First-principles data

Compound; Space group; Case; Theory; Remark; Result
tetragonal TiSb2; I4/mcm; -; DFT (PBEsol); -; average DOS within approximately ±0.4 eV of the Fermi level 0.437 states/eV per atom
rhombohedral Au2CdHfSn2; R3m; Sb replacing Sn (10-fold site), 1 out of 8; DFT (PBE); -; average DOS within approximately ±0.4 eV of the Fermi level 0.343 states/eV per atom
trigonal NbWSSe3; P3m1; Bi replacing Se (site 2 of 3), 8.33% Bi-doped; r2SCAN+D3(BJ); doubtful; average DOS within approximately ±0.4 eV of the Fermi level 0.472 states/eV per atom
SrCuSb; P63/mmc; neutral Cu vacancy, 24-atom cell; DFT (LDA); doubtful; average DOS within approximately ±0.4 eV of the Fermi level 0.150 states/eV per atom
rhombohedral GeP3; R-3m; neutral Ge vacancy, calculated in a cell of 32 atoms; DFT (PBEsol); -; average DOS within approximately ±0.4 eV of the Fermi level 0.214 states/eV per atom
hexagonal W2Mo3N5; P-6m2; neutral N vacancy (next to 6 Mo), calculated in a cell of 40 atoms; LAK; -; average DOS within approximately ±0.4 eV of the Fermi level 0.473 states/eV per atom
rhombohedral TiTaCN; R3m; -; DFT (r2SCAN); -; average DOS within approximately ±0.4 eV of the Fermi level 0.324 states/eV per atom
orthorhombic Hf3VO8; C222; -; DFT (LDA); doubtful; "average DOS within approximately ±0.4 eV of the Fermi level 0.282 states/eV per atom; spin polarisation of the electronic states near the Fermi level 96.55 %"